Computed values

- Al₇P₃As₂Sb₂ (space group R3m, #160), (0001) biaxial strain, ε_∥ = -4.5%, ε_⊥ = 0: DFT-r2SCAN strain energy per atom 59.43 meV/atom, average in-plane stress (tensile positive) -9.854 GPa
- Zn6S5Se (space group P-4m2), +3% uniaxial strain along [110]: DFT-PBEsol strain energy per atom 3.239 meV/atom, uniaxial stress σ (positive in tension) 1.818 GPa
- In3Ga2P4As (space group R3m), -0.75% uniaxial strain along [0001]: SevenNet-0 (machine-learned potential) strain energy per atom 0.335 meV/atom, uniaxial stress σ (positive in tension) -0.582 GPa
- lead bromide, two-dimensional crystal, +2.4% in-plane biaxial strain: PET-OMat-S (machine-learned potential) strain energy per atom 3.935 meV/atom, mean in-plane 2D stress (positive = tensile) 0.434 N/m
- molybdenum digermanide (space group Pnma, #62), under uniaxial strain of +2.4% in the [100] direction: PET-OMAD-S (machine-learned potential) strain energy per atom 5.369 meV/atom, uniaxial stress σ (positive in tension) 4.779 GPa
- NiFe (space group P-6m2), -1.6% uniaxial strain along [1-100]: EAM (force field) strain energy per atom 0.867 meV/atom, uniaxial stress σ (positive in tension) -1.517 GPa
- WZrHfC (space group P6̄m2, #187), under uniaxial strain of -2% in the [0001] direction: PET-OMat-S (machine-learned potential) strain energy per atom 4.860 meV/atom, uniaxial stress σ (positive in tension) -4.744 GPa
- beta-GaSe (space group P63/mmc), -1.5% biaxial strain in the (0001) plane: PET-MAD-S 1.6+D3(BJ) (machine-learned potential) strain energy per atom 4.359 meV/atom, average in-plane stress (tensile positive) -1.972 GPa
- cadmium chloride (space group R3̄m, #166), under uniaxial strain of -1.5% in the [11̄00] direction: DFT (LDA) strain energy per atom 0.811 meV/atom, uniaxial stress σ (positive in tension) -0.752 GPa
- Cs2YAsSe (space group P-6m2), +1% biaxial strain in the (0001) plane: SevenNet-l3i5+D3(BJ) (machine-learned potential) strain energy per atom 1.977 meV/atom, average in-plane stress (tensile positive) 0.704 GPa
- Ti₂TaBa₃O₉ (space group Cmmm, #65), under uniaxial strain of -1% in the [001] direction: SevenNet-l3i5 (machine-learned potential) strain energy per atom 0.981 meV/atom, uniaxial stress σ (positive in tension) -2.332 GPa
- Al₃GaAs₃Sb (space group Cm, #8), applied [001]–[010] shear of +4.5%: GFN1-xTB (tight binding) strain energy per atom 3.446 meV/atom, shearing stress 1.175 GPa
- 2H-tin disulfide, (0001)-plane biaxial strain: +2%: PBE+D3(BJ) strain energy per atom 7.844 meV/atom, average in-plane stress (tensile positive) 2.722 GPa
- Mn₃W₃B₄ (space group Amm2, #38), under uniaxial strain of +2% in the [001] direction: MACE-MPA-0 (machine-learned potential) strain energy per atom 3.532 meV/atom, uniaxial stress σ (positive in tension) 5.578 GPa
- SnSi₄C₅ (space group P3m1, #156), under uniaxial strain of +2% in the [0001] direction: GFN1-xTB (tight binding) strain energy per atom 5.648 meV/atom, uniaxial stress σ (positive in tension) 7.687 GPa
- NiIrPt₂Si₄ (space group Pm, #6), under uniaxial strain of +3% in the [001] direction: PET-MAD-S 1.6 (machine-learned potential) strain energy per atom 7.599 meV/atom, uniaxial stress σ (positive in tension) 5.704 GPa
- HfSi₅N₈ (space group I4̄, #82), uniaxial [001] strain of +1.6%, laterally clamped: PET-MAD-S 1.6 (machine-learned potential) strain energy per atom 2.430 meV/atom, uniaxial stress σ (positive in tension) 4.722 GPa
- NbTiHf₂N₄ (space group R3m, #160), (0001)-plane biaxial strain: +2%: DFT-PBEsol (remark: doubtful) strain energy per atom 11.62 meV/atom
- Si₂GeSn (space group Pmm2, #25), (001) biaxial strain, ε_∥ = -2.4%, ε_⊥ = 0: GFN1-xTB (tight binding) strain energy per atom 15.64 meV/atom, average in-plane stress (tensile positive) -4.549 GPa
- GaInP₂ (space group P3m1, #156), (0001)-plane biaxial strain: -1.5%: DFT-PBEsol strain energy per atom 5.192 meV/atom, average in-plane stress (tensile positive) -2.497 GPa
- SnSi5Ge6 (space group Pmm2), -1.5% uniaxial strain along [010]: DFT-PBEsol strain energy per atom 2.111 meV/atom, uniaxial stress σ (positive in tension) -2.018 GPa
- disilicon dinitride oxide (space group Cmc2₁, #36), (001) biaxial strain, ε_∥ = +3%, ε_⊥ = 0: DFT-PBEsol strain energy per atom 24.81 meV/atom, average in-plane stress (tensile positive) 11.29 GPa
- Ni₂PdCo₂ (space group R3̄m, #166), (0001)-plane biaxial strain: +1%: EAM (force field) strain energy per atom 2.209 meV/atom, average in-plane stress (tensile positive) 2.895 GPa
- GeO2 (space group Pccn), +3% biaxial strain in the (001) plane: DFT-PBEsol strain energy per atom 10.34 meV/atom, average in-plane stress (tensile positive) 3.721 GPa
- CrTi₄C₅ (space group R3̄m, #166), (0001)-plane biaxial strain: -0.5%: MACE-MPA-0 (machine-learned potential) strain energy per atom 0.857 meV/atom, average in-plane stress (tensile positive) -2.848 GPa
- RbKMg2F6 (space group P4/mmm), -2.4% biaxial strain in the (001) plane, other dimensions held: DFT-PBEsol strain energy per atom 10.41 meV/atom, average in-plane stress (tensile positive) -5.007 GPa
- Sn₂Ge₂SeSTe₂ (space group Pm, #6), (001)-plane biaxial strain: -1.5%: DFT (LDA) (remark: doubtful) strain energy per atom 3.078 meV/atom
- FeY₂NaO₆ (space group R3̄, #148), under uniaxial strain of +1.5% in the [0001] direction: PET-OMat-S (machine-learned potential) strain energy per atom 1.079 meV/atom, uniaxial stress σ (positive in tension) 1.839 GPa
- WNbS₂Te₂, two-dimensional crystal, +1% in-plane biaxial strain: PET-MAD-S 1.6 (machine-learned potential) strain energy per atom 2.341 meV/atom, mean in-plane 2D stress (positive = tensile) 1.082 N/m
- Bi₂Ba₂O₅ (space group P2₁/c, #14), (001)-plane biaxial strain: +2.4%: CHGNet 0.3.0 (machine-learned potential) strain energy per atom 4.557 meV/atom, average in-plane stress (tensile positive) 1.479 GPa
- Zn₂SeTe (space group P3m1, #156), (112̄0)-plane biaxial strain: +1.5%: WC (remark: doubtful: it includes the strain energy of another functional's geometry) strain energy per atom 12.41 meV/atom
- Sn (space group Fm-3m), +2.4% uniaxial strain along [111]: GFN1-xTB (tight binding) strain energy per atom 11.02 meV/atom, uniaxial stress σ (positive in tension) 7.001 GPa